Sr2CuIrO6 (I4/m) | r2SCAN+U | net magnetization 0.00 Bohr magnetons per atom
Zr2N2Se (P63/mmc) | HSE06 | net magnetization 0.00 Bohr magnetons per atom
Cd2Ag3Ba (P6/mmm) | r²SCAN | net magnetization 0.00 Bohr magnetons per atom
Pd14AgSn (P4/mmm) | r²SCAN | net magnetization 0.00 Bohr magnetons per atom